First-principles data

Ca4SnGeP4 in #8 by r²SCAN → average nearest-neighbor distance around Ge (CN = 3) 2.437 Å, average nearest-neighbor distance around Sn (CN = 3) 2.564 Å
CdGe2O2Br2 in #12 by r²SCAN+rVV10 → average nearest-neighbor distance around Ge (CN = 3) 2.057 Å
Sn2PbGeSe2Te2 in #6 by r²SCAN+rVV10 → average nearest-neighbor distance around Ge (CN = 3) 2.673 Å, average nearest-neighbor distance around Pb (CN = 3) 2.961 Å